{"formula": "WO2Cl2", "sg": "Pmc21", "xc": "r2SCAN+rVV10", "remark": "doubtful", "average distance between W and its 2 nearest neighbours [Å]": 1.760}